| formula | symmetry | system | method | remark | result |
|---|---|---|---|---|---|
| amorphous phase of In-Ga-Zn-O with 1:3:6 cation stoichiometry | - | In atom (neighbours O at 2.05, 2.12, 2.15, 2.25 and 2.27 Å; nearest metal Zn at 3.01 Å; 2.6 Å from the defect) at an O vacancy (charge +1; the missing O was bonded to 3 In and 1 Zn; nearest metals In at 2.3 Å, Zn at 2.5 Å, In at 2.5 Å, In at 2.6 Å and In at 3.0 Å) | DFT (r2SCAN) | a learned potential made the glass; it may ionize in a larger cell; this form is never the stable one in HSE06 | atomic s spin population ρs in the PAW sphere 0.012 electrons; p spin population ρp inside the atom's PAW sphere 0.004 electrons; d component of the site-projected spin magnetisation (PAW sphere) 0.001 electrons |
| Ru(101̄5) surface step *Ru(acac)2 → *Ru(CH₃C(O)CHC(CH₂)O)(acac) + *H | - | acac: acetylacetonate | rev-vdW-DF2 | - | r(C···H) of the scissile bond in the transition structure 1.44 angstrom; modulus of the imaginary harmonic frequency of the transition structure on a rigid slab 877 cm-1; Bader charge on the adsorbate in the transition state (net) -1.13 e; zero-point vibrational energy correction to the forward reaction barrier -0.14 eV |
| [GeCl₄(OH)(H₂O)]⁻(aq) → [GeCl₄(OH)]⁻(aq) step (octahedral → TBP, both in the singlet state) | - | balanced by liquid water | ωB97M-V/SMD//B3LYP-D4 with 12 explicit outer waters and a learned potential's vibrations | not checked against measurements; unsure by about 10 kJ/mol | standard Gibbs free energy change at 25 °C 6.0 kJ/mol |
| rutile TiO2 with 1 Al for Ti and 1 Ta for Ti in 8 formula units | - | lowest arrangement found, (101) film clamped to the lattice of RuO2, space group P1, the ideal rutile cell's axes, single domain at 0 K and fixed strain | DFT (PBEsol) | the same calculation in r2SCAN+rVV10 missed its lab check; for one orientation of the dopants; r2SCAN+rVV10 missed a lab check of how strain shifts anatase's soft mode; undoped rutile TiO2 comes out much too soft | out-of-plane ΔP at 1 MV/cm (softer polarity) 11.85 μC cm⁻²; volumetric energy storage density (ESD) at 1 MV/cm across the film thickness in the softer bias polarity 5.91 J/cm³ |
| β-Si3N4 | P63/m | Sb on N's site, charge -3, spin 1/2, on the N site with 3 Si at a mean 1.74 Å, about C1 symmetry, nucleus: Sb with 3 Si at 2.39 to 2.69 Å, part of the defect and with the most spin | r²SCAN on HSE06 geometries | this charge is never the stable one | e²qQ/h for ¹²¹Sb 340 MHz; spin density integrated over the atom's Voronoi cell 0.246 electrons |
| CF₃COOH/m-HfO₂(1̄11) adsorption system, fluorinated surface with 18.3 fluorine atoms/nm² | - | coverage 0.76 per nm², intact | RPBE-D3//r²SCAN+rVV10 | not checked against measurements; the surface is metastable, as it has a lower form; a bond of the surface opens | Ead (negative values indicate attraction to the surface) -0.65 eV |
| a Si dangling bond (backed by three O) near the interface of SiO2 on the polar faces of 4H-SiC | - | 4.6 Å into the amorphous SiO2 from interface 1, the Si face, (0001), of 4H-SiC against SiO2, total charge 0, reaction: Si• + HCl → Si-Cl + H | r²SCAN+rVV10 | one path at one site in one model; not checked against measurements | activation barrier in the forward direction 0.40 eV; back-reaction barrier, Eb,rev 0.60 eV; reaction energy ΔEr (EFS − EIS) -0.20 eV |
| amorphous Al₂O₃ with 7.2 OH per 100 Å² of surface | - | bis(tert-butylimido)bis(dimethylamido)molybdenum adsorbed on a full inhibitor layer of acetylacetone (enol) (bound by Hacac + OH* → C5H7O2* + H2O; 3.6 per nm²), 1.11 nm² cell, gas at 10 Pa | transition-state theory on HSE06-D3(BJ)//r²SCAN+rVV10 | not checked against measurements; crowded by its periodic images; one patch of a glass that a learned potential made; the slab has a lower form; with estimated vibrations | log₁₀ of the equilibrium fractional surface coverage of the undissociated molecule at 250 °C, reactions excluded -8.6 |
| the gas-phase ion-pair formation e⁻ + Ni(CO)2(N2) → Ni(CO)(N2)⁻ + CO⁺ + e⁻ | - | - | B2GP-PLYP-D3(BJ)//ωB97X-D3(BJ) | not checked against measurements; the double hybrid and the other functionals disagree; spin-contaminated | thermochemical threshold Eth(0 K) 17.27 eV |
| adsorbate-free β-Ga₂O₃(010) | - | surface Ga atom (bonded to 4 O; 1.5 Å below the surface's top heavy atom; one of 4 alike) | PBEsol ΔSCF on r²SCAN+rVV10 geometries | its lab check passed, but had no case like this; the surface is metastable, as it has a lower form | XPS chemical shift of Ga 2p3/2 from the substrate component -0.14 eV |
| extra K atom in amorphous SiOₓ with x = 1.5 | - | charge +1, mean over cells | DD-PBE0 on r²SCAN geometries | not checked against measurements; the glass is a bond-switching model | migration energy barrier to a distance of 10 Å, referenced to the lowest site 1.33 eV |
| 4H-SiC | - | (Oᵢ–Al_Si) defect complex, 4H polytype, charge 0, spin 1/2, on the quasi-cubic site of Si, about Cs symmetry, nucleus: C with 4 Si at 1.86 to 1.90 Å, 2.84 Å from the atom with the most spin, mean of 2 alike | hybrid DFT (HSE06) | - | isotropic ¹³C hyperfine coupling constant 18.5 MHz; axial component b of the carbon-13 hyperfine tensor (A∥ = a + 2b) 3.94 MHz; spin density integrated over the atom's Voronoi cell 0.036 electrons; s contribution to the site's PAW-sphere spin magnetisation 0.003 electrons; p contribution to the site's PAW-sphere spin magnetisation 0.019 electrons |
| diamond cubic Si | Fd-3m | interstitial Ca, charge +1, spin 1/2, about C3v symmetry, nucleus: Si with 4 Si at 2.34 to 2.50 Å and 1 Ca at 2.83 Å, 2.83 Å from the atom with the most spin, mean of 3 alike | hybrid DFT (HSE06) | probably depends on the cell's size | spin density integrated over the atom's Voronoi cell 0.044 electrons; p contribution to the site's PAW-sphere spin magnetisation 0.012 electrons; Nd↑ − Nd↓ in the atom's PAW sphere 0.001 electrons |
| a-InGaZnO₄ | - | O atom (bonded to 2 In and 1 Zn; to 3 In and 1 Zn without the defect; 3.85 Å from the defect) at an O vacancy holding one H (charge -1; as H on metal; the missing O was bonded to 1 In, 1 Ga and 1 Zn; nearest metals Ga at 1.4 Å, In at 1.7 Å, Zn at 2.2 Å, Zn at 3.3 Å and In at 3.5 Å) | DFT (r2SCAN) | such values missed their lab check; a learned potential made the glass; metals trap two of the electrons, and in HSE06 such forms are almost never as stable as charge +1 | ¹⁷O NMR quadrupolar coupling parameter C_Q 4.14 MHz; asymmetry parameter of the nuclear quadrupole interaction 0.28 |
| O vacancy with added F near the interface of SiO2 on the polar faces of GaN | - | 0.7 Å into the amorphous SiO2 from interface 1, the Ga face, (0001), of GaN against SiO2 | hybrid DFT (HSE06) | one site in one model; not checked against measurements | binding energy (positive if bound) relative to interstitial F 4.2 Å into the amorphous SiO2 (Fermi level at the VBM of GaN) 2.28 eV; binding energy (positive if bound) relative to interstitial F 4.2 Å into the amorphous SiO2 (Fermi level at mid-gap of GaN) 3.66 eV; binding energy (positive if bound) relative to interstitial F 4.2 Å into the amorphous SiO2 (Fermi level at the CBM of GaN) 1.06 eV |
| gas-phase reaction TaF5 + SiH4 → TaHF4 + SiH3F | - | - | transition-state theory on ωB97M(2)//PBE0-D3(BJ) | not checked against measurements | log10 of the effective first-order rate constant in s⁻¹ for 100 Pa of coreactant at 200 °C -4.8; log10 of the effective first-order rate constant in s⁻¹ for 100 Pa of coreactant at 300 °C -3.4; log10 of the effective first-order rate constant in s⁻¹ for 100 Pa of coreactant at 400 °C -2.4 |